Calculated properties

Q: What does ωB97X-D3(BJ) give for gaseous InF3⁻ (doublet, anion of: indium trifluoride)?
A: The Hirshfeld charge on In is 0.35 e, the Hirshfeld atomic charge of each F is -0.45 e, the Hirshfeld spin density on In is 0.78 and the Hirshfeld spin density on each fluorine atom is 0.07.

Task: estimate the r²SCAN+rVV10 result for monoclinic (P21/c) HfO2 with Gd on 12.5% of the cation sites and compensating vacancies on 3.12% of the O sites (clamped to the polar phase's (001) plane at 0% biaxial strain, in its own lowest orientation, one quasi-random Hf28Gd4O62 cell) (remark: not checked against measurements).
Answer: short lattice constant of the pseudocubic cell 5.065 angstrom, second-longest pseudocubic lattice parameter 5.256 angstrom and length of the longest pseudocubic cell edge 5.299 angstrom

Task: estimate the HSE06 result for silicon atom replacing tungsten in a free-standing 2H-WS$_{2}$ monolayer (remark: a lower bound, as the guest's own compounds aren't counted; not checked against measurements).
Answer: E$_{form}$ of the neutral defect, W-rich, Si reference: diamond-structure bulk 4.43 eV and E$_{form}$ of the neutral defect, S-rich, Si reference: diamond-structure bulk 1.69 eV

Q: What does r2SCAN give for molybdenum (100) surface (bcc) with one chemisorbed or physisorbed sulfur atom per cell (slab supercell with a 159 Å² surface area per side) (remark: not checked against measurements; the bare face reconstructs in this cell)?
A: The share of surface-reflected electrons that conserve k∥ is 0.72 and the interband reflection fraction for electrons is 0.41.

Q: What does rev-vdW-DF2 give for the surface reaction cyclo[CH(CH$_{2}$CH$_{3}$)CH$_{2}$CH$_{2}$CH$_{2}$CH$_{2}$CH$_{2}$](ads) → cyclo[C(CH$_{2}$CH$_{3}$)CH$_{2}$CH$_{2}$CH$_{2}$CH$_{2}$CH$_{2}$](ads) + H(ads) on Ru(10$\bar{1}$5) (remark: not checked against measurements)?
A: The ΔE$_{rxn}$ (species adsorbed separately) is -0.23 eV.

Task: estimate the r2SCAN result for a Si-for-Ga substitution complexed with an interstitial H atom in ZB GaAs (charge 0, C3v symmetry, atom: the defect's Si, with 1 H and 4 As as neighbours).
Answer: highest single-atom vibrational wavenumber with all other atoms frozen 371 cm^-1, single-atom vibrational frequency along the axis of intermediate stiffness with all other atoms frozen 371 cm^-1 and lowest principal Einstein frequency of the atom with the rest of the lattice held fixed 370 cm^-1

Task: estimate the r²SCAN + Landauer transport result for the bcc Ta(110) / C54 TiSi2(001) junction (layers listed bottom to top, 10:4 surface-cell match, strain up to 0.9%, close-packed rows of each crystal rotated 4° from those of the previous one, a < b < c setting) (remark: this method missed its lab check on sharp joins of pure metals; an idealized interface).
Answer: ASR (area-specific resistance) 1.59 fΩ m², mean electron reflection probability for incidence from the lower Ta 79.2 %, mean interface reflection probability for electrons from the upper TiSi$_{2}$ 33.7 % and Landauer G/A 0.3557 ×10¹⁵ S/m²

Task: estimate the rev-vdW-DF2 on r²SCAN+rVV10 geometries result for one Sn atom on free-standing monolayer 1H-WSe2 with a vacancy of one W and all its six Se neighbours (remark: the same calculation in r2SCAN+rVV10 missed its lab check; the empty opening is metastable).
Answer: binding energy at the most stable site, relative to the free atom (positive = bound) 6.78 eV and energy of the most strongly bound site measured from the adatom state on the pristine sheet -5.80 eV

Q: What does B2GP-PLYP-D3(BJ)//ωB97X-D3(BJ) give for gaseous ZnI2 (name: zinc diiodide)?
A: The vertical ionisation energy (VIE) is 9.67 eV.

Q: What does PBEsol on rescaled r²SCAN geometries give for a free-standing 1.17 nm thick (100) film of NbP (space group I41md) (7 atomic layers, 300 K, current along [010]) (remark: not checked against measurements; functionals differ widely on its moments; very sensitive to the Fermi level)?
A: The conductance per unit width in the ballistic limit (Fermi energy shifted by -0.2 eV) is 5.83 G₀/nm, the conductance per unit width in the ballistic limit (Fermi energy shifted by -0.1 eV) is 5.33 G₀/nm, the conductance per unit width in the ballistic limit (Fermi energy shifted by +0.1 eV) is 5.02 G₀/nm and the conductance per unit width in the ballistic limit (Fermi energy shifted by +0.2 eV) is 4.56 G₀/nm.

Q: What does r²SCAN + harmonic transition-state theory on rescaled RPBE geometries and vibrations give for N diffusing interstitially in Co (space group P6$_{3}$/mmc) (ferromagnetic, in the fastest direction, within the (001) plane, under 1 bar of N2, as if the solution stayed dilute and no compound formed) (remark: the same calculation in RPBE missed its lab check on diffusivities; this functional tends to overestimate metals' moments)?
A: The common logarithm of the permeability coefficient in atoms per metre per second at 100 °C is -10.1, the common logarithm of the permeability coefficient in atoms per metre per second at 400 °C is 2.5 and the common logarithm of the permeability coefficient in atoms per metre per second at 800 °C is 8.4.

Task: estimate the r²SCAN+rVV10 result for w-AlN with a 180° domain wall on (10$\bar{1}$0) ((10-10) inversion domain boundary, IDB* structure, ε$_{xx}$ = ε$_{yy}$ = +4% with z ∥ c) (remark: not checked against measurements).
Answer: γ$_{DW}$ 208.1 mJ/m², areal energy barrier for rigid domain-wall motion by one step 342.2 mJ/m², electric field that suppresses the barrier to collective motion of the entire domain wall at 0 K 20 MV/cm and polarization difference across the domain wall 232.2 μC/cm2

Task: estimate the LDA result for perovskite (SrHfO$_{3}$)_8 containing 4 substitutional Ca at Sr positions (one quasi-random supercell, stress: none, space group: Pm, pseudocubic axes: a ≤ b ≤ c) (remark: not checked against measurements; the perovskite cell's tilts and polarity may come from its cation order).
Answer: average M–X–M angle between connected octahedra 149.9 deg and maximum lattice angle deviation from 90° 1.2 deg

Q: What does r2SCAN give for an O atom (bonded to 3 Ga and 1 Zn at 1.93 to 2.10 Å) in non-crystalline In–Ga–Zn oxide with [In]:[Ga]:[Zn] = 1:4:1 (quenched, defect-free, sample ID 2) (remark: such values missed their lab check; a learned potential made the glass)?
A: The ¹⁷O QCC (C_Q) is 2.64 MHz and the electric field gradient asymmetry parameter is 0.63.

Task: estimate the rev-vdW-DF2 on r²SCAN+rVV10 geometries result for one Ti atom on unsupported 1H-MoS$_{2}$ monolayer with three S columns removed around a single ring (remark: not checked against measurements; assumes that the spin changes freely; leaving the opening costs more).
Answer: E$_{b}$ for penetration through the sheet, from the landing site 1.76 eV

Task: estimate the ωB97M-V/SMD//B3LYP-D4 result for the aqueous cleavage of the Si-H bond of Si-H at a corner of a ten-atom cage cut from silicon and capped with H, as on a (111) face (a cluster model of silicon) by F⁻ (3 added explicit waters, c(etchant) = 1 mol/L, along the associative path) (remark: this method missed its lab check).
Answer: ΔG$_{RC}$ relative to isolated reactants (T = 25 °C) 31.4 kJ/mol, activation free energy from the separated reactants to the first transition state (Si–F bond formation) at 25 °C 56.2 kJ/mol, free energy of intermediate 1 (adduct) at 25 °C with respect to the separated reactants 51.1 kJ/mol, Gibbs free energy change ΔG on going from the separated reactants to the second TS (Si–H scission) at 25 °C 135.3 kJ/mol, ΔG(IM2) relative to isolated reactants (bond cleaved, new group on central atom, T = 25 °C) 132.6 kJ/mol and free energy at 25 °C of the third activated complex (2 hydrogen transfers) with the separated reactants taken as zero 137.5 kJ/mol